Computed values

Calculations on Cs2V2I3Br3 in P-3m1 (2 + 2 superlattice) with RPBE (remark: not the ground state) yield an electron effective mass m* of 1.56 mₑ.